Calculated properties

At the r2SCAN with HSE06 band edges level, IrO2 on β-Ga2O3(100) (remark: this method failed its lab check) shows an electron barrier of 1.76 eV and a hole barrier of 2.43 eV.
According to r2SCAN+rVV10 with HSE06 band edges, a NbP(101)/BaBiO3(10-1) Schottky contact (remark: this method failed a lab check: a barrier's change between two metals on one substrate) has an electron barrier of -0.20 eV and a hole barrier of 0.79 eV.